Au₂NiIn (Pmmm) | DFT-PBE | DOS within ~0.2 eV of EF 0.577 states/eV per atom | mean Fermi speed 5.050 10⁵ m/s | GH 35.60 GPa | isotropic Young's modulus in the Voigt–Reuss–Hill (VRH) scheme 98.57 GPa | Voigt-Reuss-Hill Poisson ratio ν_VRH 0.385 | longitudinal sound velocity vl (polycrystalline) 3.688 km/s
Ru₅Co (P6̄m2) | TPSS | DOS within ~0.2 eV of EF 0.883 states/eV per atom | degree of spin polarisation around EF -3.45 % | largest single-site spin moment (m_max) 1.192 μB
Ti₂MoVSi₄ (Pmm2) | DFT-PBE | DOS within ~0.2 eV of EF 0.595 states/eV per atom
HfTe2 (P-3m1) | r2SCAN+rVV10 | DOS within ~0.2 eV of EF 0.151 states/eV per atom | mean Fermi speed 3.717 10⁵ m/s